{"compound": "gas-phase abstraction MoHCp(CO)3 + CH3 → MoCp(CO)3 + CH4", "method": "ωB97X-D3(BJ)", "Hirshfeld partial charge on the Mo atom of the first product [e]": 0.32, "length of the newly formed C–H bond in the second product [Å]": 1.10, "Mayer bond order of the new C-H bond in the second product": 1.00, "Hirshfeld charge of the carbon atom in the second product [e]": -0.17}